Calculated properties

Compound	Symmetry	Case	Method	Remark	Result
EuMgBi2	I4/mmm	-	DFT-HSE06	-	formation energy -0.71 eV per atom
Mo3VS2Se6	P3m1	on the lattice of Hf3VS2Se6	r2SCAN+rVV10	-	density of electronic states g(E) within roughly 0.4 eV on either side of the Fermi level 0.746 states/eV per atom; spin polarization ratio near the Fermi energy 19.13 %; largest local magnetic moment (spin contribution) 1.523 μB
Ni<sub>2</sub>Cu<sub>7</sub>Sn<sub>3</sub>	P3m1, trigonal	-	PBEsol+DMFT	-	max. long-lived d moment (PM state) 0.045 μB; largest instantaneous d-electron local moment 0.917 μB; mass enhancement m*/m 1.102
YScAl<sub>2</sub>N<sub>4</sub>	I-4m2, tetragonal	-	SCAN	doubtful	electron effective mass m* 0.39 m₀
MgBeZn<sub>2</sub>S<sub>4</sub>	I-42m, tetragonal	-	HSE06+BSE	-	optical reflectance for 589 nm light 17.16 %; n at 589 nm 2.414
C14H9I	Pnma	at 3 GPa	r2SCAN+D3(BJ)	without LO-TO splitting	highest Γ-point phonon frequency 3228 1/cm
Cd2HgZnSe4	Imm2	-	PET-OMat-S (machine-learned potential)	-	formation energy -0.52 eV per atom
AlMo<sub>5</sub>	Cmmm, orthorhombic	+1.5% biaxial strain in the (010) plane, other dimensions held	DFT-r2SCAN	-	mean NN distance 2.702 Å; smallest first-neighbour distance of molybdenum 2.652 Å; d<sub>max</sub> from Mo to its first coordination shell 3.291 Å